First-principles data

Within HSE06 hybrid DFT, a boron dopant on a hafnium site (B(Hf)) in baddeleyite-type hafnium dioxide (charge +1, spin 1, about C1 symmetry, nucleus: Hf with 7 O at 2.03 to 2.20 Å, 4.39 Å from the atom with the most spin) (remark: a lower, rearranged state exists; the isotropic part lacks core polarization) is found to have a principal component of A(¹⁷⁷Hf) with the smallest absolute value of -11.2 MHz, an intermediate-magnitude principal value of the ¹⁷⁷Hf hyperfine tensor of -11.9 MHz and a ¹⁷⁷Hf principal hyperfine coupling constant (largest in magnitude) of -12.7 MHz.